First-principles data

Formula & Symmetry & Case & Theory & Remark & E$_f$ [eV] \\
\hline
YSc$_4$N$_5$ & Immm & neutral N vacancy (site 2 of 3), vs. pure elements, 30 atoms/cell & PET-MAD-S 1.6+D3(BJ) (machine-learned potential) & - & 4.5 \\
ZnCdTe2 & R3m & neutral Te vacancy (next to 3 Cd and 1 Zn), 28-atom cell, from the pure elements & PET-OMat-S (machine-learned potential) & - & 2.1 \\
Na3AgIn2 & Fd-3m & neutral In interstitial, 24-atom cell, from the pure elements & SevenNet-l3i5 (machine-learned potential) & - & 0.4 \\
ordered Sc$_{0.75}$In$_{0.25}$N & Fmmm & neutral In vacancy, vs. pure elements, 32 atoms/cell & DFT-LDA & doubtful: it includes the strain energy of another functional's geometry & 5.3 \\
W3MoSi8 & C2/m & neutral H interstitial, 36-atom cell, from the pure elements & PET-MAD-S 1.6 (machine-learned potential) & - & 1.4 \\
KAg3Se2 & C2/m & neutral Ag vacancy (next to 7 Ag and 3 Se), 36-atom cell, from the pure elements & vdW-DF-C09 & doubtful: it includes the strain energy of another functional's geometry & 1.0 \\
ordered GeS0.25Se0.25Te0.5 & Pm, monoclinic & Te_Se[0], 32-atom supercell, referenced to the pure elements & PW91 & doubtful: it includes the strain energy of another functional's geometry & 0.3 \\
lead scandium tantalate & Amm2 & neutral antisite Ta on the Pb sublattice, vs. pure elements, 30 atoms/cell & PET-OMat-S (machine-learned potential) & - & 1.0 \\
PbSnSTe & R3m & neutral Te vacancy, vs. pure elements, 28 atoms/cell & GGA-PBEsol & doubtful & 1.5 \\
Ti3GeO8 & Pm & neutral O vacancy (site 4 of 8), 24-atom cell, from the pure elements & MACE-MPA-0 (machine-learned potential) & - & 3.8 \\
TiNbAlC & P-3m1 & neutral antisite Nb on the Ti sublattice, vs. pure elements, 32 atoms/cell & GGA-PBEsol & - & 0.2 \\
CoNiSi4 & R-3m & neutral Si vacancy (10-fold site), 24-atom cell, from the pure elements & DFT-LDA & doubtful: it includes the strain energy of another functional's geometry & 2.5 \\
YHg & Pm-3m & neutral interstitial O, 32-atom simulation cell, Y-rich chemical potentials & DFT-LDA & doubtful: it includes the strain energy of another functional's geometry & -4.4 \\
BiSbO4 & Cmmm & neutral O vacancy (3-fold site), 24-atom cell, from the pure elements & AM05 & doubtful: it includes the strain energy of another functional's geometry & 1.6 \\
In$_2$GaSb$_3$ & P3m1 & neutral Ga vacancy, vs. pure elements, 24 atoms/cell & SevenNet-0 (machine-learned potential) & - & 1.1 \\
Ge7C & P-43m & neutral Ge vacancy (next to 4 Ge), 32-atom cell, C-rich & PET-OMat-S (machine-learned potential) & - & 1.4 \\